Within mBEEF, Sb_Te (next to 3 Sc) in barium scandium copper telluride (BaScCuTe3) (P21/m) (1 in 18) is found to have a calculated largest energy gap near the Fermi level of 0.504 eV and a calculated highest occupied to lowest unoccupied eigenvalue gap of 0.000 eV.
A vanadium substitutional on silicon in C40 WSi2 (1 in 18) was studied in revM06, where its calculated highest occupied to lowest unoccupied eigenvalue gap equals 0.000 eV.